Simulation summary

adsorbate-free AlSb(110), reaction As4(g) → As4* (adsorption of a growth species), 1.61 nm² supercell by r²SCAN+rVV10 (remark: not checked against measurements) => adsorbate binding energy Eb (negative if bound) -0.93 eV
amorphous oxide with a metal composition of In:Ga:Zn = 10:1:1, O atom (bonded to 4 In; 2.80 Å from the defect) at an O vacancy holding two H (charge 0; as two H on metals; the missing O was bonded to 2 In and 1 Ga; nearest metals In at 1.8 Å, In at 2.1 Å, Ga at 2.9 Å, In at 3.2 Å and In at 3.5 Å) by LAK on r²SCAN geometries (remark: such values missed their lab check; a learned potential made the glass) => C_Q (e²qQ/h) of ¹⁷O 3.12 MHz
sinoite (Si₂N₂O), nitrogen antisite on the oxygen site adjacent to a nitrogen antisite on the oxygen site, charge +1, spin 1/2, about Cs symmetry, nucleus: Si with 4 N at 1.69 to 1.84 Å, 1.84 Å from the atom with the most spin, mean of 2 alike by HSE06 => Voronoi spin population of the atom 0.005 electrons, s-projected spin magnetization within the atom's PAW sphere -0.002 electrons, PAW-sphere p spin population of the atom -0.004 electrons, integrated d spin density inside the atomic PAW sphere 0.004 electrons
HCl-mediated aqueous cleavage of the Hf-O bond, doped/mixed HfO₂ cluster model Hf(OH)₃-OAl(OH)₂(H₂O), 3 extra explicit H2O, [etchant] = 1 M (pre-associated), not the lowest path found, metal first coordinates the incoming group by LC-ωPBE-D3(BJ)/SMD//B3LYP-D4 (remark: this method missed its lab check; the metal has fewer neighbors than in many solids, so may react far more easily than its film; the metal may hold too few waters; ωB97M-V's barriers on metals are below measured ones; forms with a further bridge, which can be much lower, were left out) => free energy of activation ΔG_act (25 °C, max. rise from reactants or any prior minimum) 60.7 kJ mol⁻¹
clean monoclinic ZrO₂(001), ordered monolayer of C6H6O (R-OH → RO* + H*, R = phenyl, H* on a surface anion), Γ = 2.48 molecules nm⁻², 2/cell by optB88-vdW on rev-vdW-DF2 geometries (remark: this kind of calculation missed its lab check; such changes were mostly too negative; the surface may rebuild to a lower form) => coating-induced vacuum level shift without band bending -0.56 eV
bulk CaO crystal [Fm-3m], etch reaction CaO(s) + 2 HCl(g) + 2 NH3(g) → CaCl2(NH3)2(g) + H2O(g) by RPBE//r²SCAN+rVV10 (remark: only r2SCAN+rVV10 has a lab check's verdict) => energy of the overall reaction per atom removed -1.58 eV
amorphous InGaZnO₄ with 6.9 OH/nm², band of the umbrella of CH3 bonded to C (mixed with the bend of CH bonded to two C and O; 2 modes per cell) at the reacting site after the step O-AlMe(OiPr)* + H2O → O-Al(OH)(OiPr)* + CH4 (earlier: AlMe2(OiPr) monomer binds at O-H and loses Me as CH4), 1.2 nm² surface cell by rev-vdW-DF2 (remark: such values missed their lab check in r2SCAN+rVV10; one small patch, and a learned potential made the glass; the product may have lower forms) => harmonic band position averaged over modes with intensities as weights 1357 1/cm
amorphous Ga2O3, O atom (neighbours Ga at 1.80 Å (which has 4 O), Ga at 1.84 Å (4 O), Ga at 2.10 Å (5 O); 2.5 Å from the defect) at an O vacancy (charge 0; the missing O was bonded to 4 Ga; nearest metals Ga at 1.2 Å, Ga at 1.7 Å, Ga at 2.2 Å, Ga at 2.5 Å and Ga at 3.5 Å), 1 eV broadening, energy scale calibrated to ZnO's measured peak by LAK with a full core hole on r²SCAN geometries (remark: such values missed their lab check; a learned potential made the glass) => O K-edge XANES onset energy at σ = 0.25 Mb 532.40 eV, E_centroid (O K-edge XAS, 528–548 eV) 538.83 eV, O K-edge XAS peak position (1st of 5 peaks) 533.7 eV, O K-edge absorption peak energy (2nd of 5 peaks) 536.8 eV, O K-edge XANES peak position (peak 3 of 5) 538.6 eV, E_peak (O K-edge XAS, peak 4 of 5) 543.2 eV
amorphous oxide with a metal composition of In:Ga:Zn = 3:1:1, O atom (bonded to 1 In and 2 Ga; 3.56 Å from the defect) at interstitial H (charge -1; as H on metal; nearest metals Zn at 1.6 Å, Ga at 1.8 Å, In at 3.1 Å, In at 3.3 Å and In at 3.3 Å) by r2SCAN (remark: such values missed their lab check; a learned potential made the glass; usually not the lowest form at this charge) => C_Q (e²qQ/h) of ¹⁷O 3.53 MHz, quadrupolar asymmetry 0.37
reaction SiI* + H* → HI* + Si* on Si-terminated TaSi2(10-12) precovered with 7.9 Si per nm², supercell area of 1.53 nm² by harmonic transition-state theory on RPBE//rev-vdW-DF2 (remark: the surface itself rearranges) => log₁₀(k1/s⁻¹), forward step, per site with θ = 1 for each adsorbed reactant, T = 200 °C -0.2, log₁₀(k1/s⁻¹), forward step, per site with θ = 1 for each adsorbed reactant, T = 300 °C 2.3, log₁₀(k1/s⁻¹), forward step, per site with θ = 1 for each adsorbed reactant, T = 400 °C 4.0
clean Pt(111), ordered monolayer of the carboxylic acid C13H23F3O2 (R-COOH → RCOO* + ½ H2, R = 12,12,12-trifluorododecyl), Γ = 4.28 molecules nm⁻², 2/cell by rev-vdW-DF2 (remark: this kind of calculation missed its lab check; such tilts were far too large) => average cant angle of the tails, measured from the surface normal 40.5 degrees
homogeneous gas-phase conversion of TaBr₅ to Ta(N(CH₃)₂)Br₄ by ligand exchange with Al(N(CH₃)₂)3 releasing Al(N(CH₃)₂)2Br by PBE0-D3(BJ)//ωB97X-D3(BJ) (remark: not checked against measurements) => enthalpy of the singlet transition state for step 2 of 2 relative to the separated reactants at 298 K -100.5 kJ mol⁻¹
F diffusion into the Ni/Si-terminated NiSi(111) surface, b < a < c convention, F at 1.3 atoms/nm², from its ground-state adsorption site into its ground-state site within 2.15 Å by BEEF-vdW + harmonic transition-state theory on rescaled rev-vdW-DF2 geometries and vibrations (remark: not checked against measurements; a whole plane shifted sideways, so it may depend on the slab's size; the saddle leads to a state with a displaced host atom) => log10 k (k in s⁻¹) at 200 °C -24.9, log10 k (k in s⁻¹) at 300 °C -18.2, log10 k (k in s⁻¹) at 400 °C -13.6
amorphous indium zinc oxide with an atomic In:Zn ratio of 1:1, H that isn't a hydroxyl's at an O vacancy holding one H (charge 0; with one electron trapped on metals) by LAK on r²SCAN geometries (remark: not checked against measurements; a learned potential made the glass; such forms are almost never the stable ones; some sites may ionize in a larger cell; some sites have a separate and much higher structure than the next lower charge's) => isotropic part of the hydrogen-1 hyperfine tensor averaged over 6 sites 67 MHz, minimum isotropic ¹H hyperfine coupling constant over 6 sites 18 MHz, ¹H Fermi contact hyperfine coupling (highest of 6 sites) 226 MHz, ¹H isotropic HFCC std. dev. (1σ, 6 sites) 79 MHz
HNMe2 adsorbed on Ge(111), with one H on each top Ge atom, associative (non-dissociative) adsorption at 0.80 nm⁻² by RPBE-D3//r²SCAN+rVV10 (remark: not checked against measurements) => binding energy to the surface (negative if bound) -0.26 eV
hafnon (HfSiO₄), interstitial palladium, μi = μi(pure element) for every species by rev-vdW-DF2 with HSE06 band edges (remark: a lower state may be missing; not checked against measurements) => defect formation energy E^f for a mid-gap Fermi level 5.35 eV, stable charge state q at midgap EF 0.00 e
additional F atom in a-Ta₅₀Si₂₀N₃₀, average over simulation cells by r²SCAN on a learned potential's geometries (remark: a learned potential made the glass) => average hopping distance along the lowest-barrier endless path 1.5 Å
clean Cu(100), O atom (bonded to C, and to 2 Cu of the surface; one of 2 alike) of intact adsorbed Mo(CO)6, 0.99 nm⁻² coverage by PBEsol ΔSCF on r²SCAN+rVV10 geometries (remark: its lab check passed, but had no case like this; at best metastable, as a reacted form is lower) => O 1s BE (vs. EF, one-point calibration to experiment) 531.44 eV
additional N atom in a-Ti₃₇Al₂₇C₃₆, in one cell, at the most stable site, with nearby atoms Al 2.06, Ti 2.06, Ti 2.09, Ti 2.09, Ti 2.10, Ti 2.14 Å away by r2SCAN (remark: a most stable site has a host atom moved to another place, and a lower one may have been missed; a learned potential made the glass) => lowest of the three local vibrational mode (LVM) frequencies of N in the frozen host 430 1/cm, vibrational wavenumber of N in the frozen host (intermediate of three modes) 545 1/cm, N vibrational frequency (frozen host, highest of three modes) 569 1/cm
GaN [#186], N_i at a pure-edge threading dislocation with b = 1/3⟨11-20⟩, Burgers vector 1/3⟨11-20⟩, line along [0001], glide plane (1-100), core structure: 8 ring, one defect per 10.4 Å of line by HSE06 on r²SCAN geometries (remark: not checked against measurements) => (-2/-3) transition level above the bulk valence band maximum for the defect at the dislocation core 2.75 eV
amorphous indium zinc oxide with an atomic In:Zn ratio of 2:1, O atom (bonded to 1 In and 3 Zn; 2.63 Å from the defect) at an O vacancy with one H 3.3 Å away (charge -1; as H on metal; the missing O was bonded to 3 In and 1 Zn; the metals nearest to the vacant site are In at 1.8 Å, In at 1.9 Å, In at 2.0 Å, In at 3.4 Å and In at 3.5 Å) by HSE06 on r²SCAN geometries (remark: such values missed their lab check; a learned potential made the glass; metals trap two of the electrons, and in HSE06 such forms are almost never as stable as charge +1) => C_Q (e²qQ/h) of ¹⁷O 1.85 MHz
dissociative electron attachment to gas-phase MoF₅(NiPr₂) producing MoF₅⁻ and NiPr₂ by ωB97M-V//ωB97X-D3(BJ) (remark: not checked against measurements) => thermodynamic threshold (T = 0 K) -1.55 eV
amorphous oxide with a metal composition of In:Ga:Zn = 2:3:1, O atom (bonded to 2 In, 1 Ga and 1 Zn; 2.76 Å from the defect) at an O vacancy holding two H (charge 0; as two H on metals; the missing O was bonded to 1 In and 2 Ga; nearest metals Ga at 2.0 Å, In at 2.1 Å, Ga at 2.5 Å, In at 3.0 Å and Ga at 3.4 Å) by r2SCAN (remark: such values missed their lab check; a learned potential made the glass) => C_Q (e²qQ/h) of ¹⁷O 4.81 MHz, quadrupolar asymmetry 0.25
NiAl [Pm-3m], randomly placed Mo atoms on Ni sites, 6.1 per 100 lattice sites, or 12% of the Ni sites by PBEsol => crystal density 6.16 g/cm3, relative volume difference from the pristine crystal with the same number of sites (uncertain by 0.5 percentage points or more) 4.3 %
Ru(dmbd)(CO)₃* → Ru(CO)₃* + dmbd* on Ru(10-15) with 5.9 CO nm⁻² preadsorbed, 1.69 nm² cell, dmbd: 2,3-dimethylbutadiene by optB88-vdW//rev-vdW-DF2 (remark: the same calculation in rev-vdW-DF2 missed its lab check on clean surfaces' barriers; the clean surface was searched harder than the layer; no saddle was found on the path) => ΔE_max of the proposed path (covered − clean surface, gas-phase reference) 0.88 eV
Al₂O₃-covered 4H-SiC(0001), O atom (bonded to 4 Al at 1.84 to 2.20 Å; 4.3 Å from the defect's centre; 3.1 Å into the amorphous Al2O3 from the interface at the Si face (0001) of 4H-SiC) at an O vacancy (charge +2; 5.3 Å into the amorphous Al2O3 from the interface at the C face (000-1) of 4H-SiC) in a stack by r²SCAN ΔSCF on HSE06 geometries (remark: atoms' shifts narrowly missed their lab check; one small model of the interface; includes a wider rearrangement of the stack; not converged with the cell's size) => O 1s binding energy shift relative to the average inside the defect-free amorphous Al₂O₃ 0.28 eV
a free-standing (010) film of 8 cation layers cut from polar orthorhombic (Pca21) Hf0.5Zr0.5O2, polar axis c, Hf and Zr in alternate planes, with 2 H2O taken up on each face per 27 Å² cell by one-shot HSE06 on r²SCAN+rVV10 orbitals and geometries (remark: not checked against measurements; sensitive to the arrangement of H) => IP − IP_bare (each from the bulk valence band edge and averaged over both faces) -0.48 eV
MoSi2 [I4/mmm], interstitial S, most stable site, S next to 3 Si and 3 Mo, host Si displaced off the lattice sites, S taken from H2S with release of H2 by RPBE on rescaled r²SCAN geometries (remark: not checked against measurements) => dissolution energy neglecting zero-point vibrations 6.56 eV, energy of dissolution (r2SCAN ZPVE included) 6.50 eV
OH-terminated bixbyite In₂O₃(111) with a bridging OH density of 3.4 nm⁻², C atom (in CHO2; bonded to H and 2 O) of the adsorbed product of the step OH* + HCOOH → O2CH* + H2O, 0.56 nm⁻² coverage by PBEsol ΔSCF on r²SCAN+rVV10 geometries (remark: not checked against measurements; the product may have lower forms; less sure, as electrons probably drifted into a level that the hole pulls down) => EB(C 1s) − EB(C 1s of gaseous HCOOH, site bonded to H and 2 O) -2.81 eV
TaB₂ [#191], beryllium diffusion via vacancies, substitutional on the Ta site, paired with V_Ta by PBEsol on r²SCAN geometries (remark: not checked against measurements; activation energies built on it missed their lab check) => migration barrier within the (001) plane 5.47 eV, energy of the highest solute–vacancy exchange transition state above the lowest-energy solute–vacancy pair 5.47 eV
SnO2 (P42/mnm) with Br on 1.04% of the O sites (5.7×10²⁰ cm⁻³), periodic array of neutral dopants, at the undoped r2SCAN lattice, site symmetry mm2, no spin-orbit coupling by TASK on r²SCAN geometries (remark: the same calculation in HSE06 missed its lab check; another form is close in energy, and other methods may prefer it) => m*_opt ∥ c (undoped host, rigid bands, same n) 0.317 m_0, in-plane (⊥ c) electron optical mass for the rigid-band host at equal carrier concentration 0.383 m_0
zinc blende Al0.75Sc0.25N with Zn on 4.17% of the cation sites and Hf on 4.17% of the cation sites, stress-free, one quasi-random Al32Sc12Hf2Zn2N48 cell by LDA (remark: the same calculation in HSE06 missed its lab check) => calculated band gap (counting any defect levels) 2.25 eV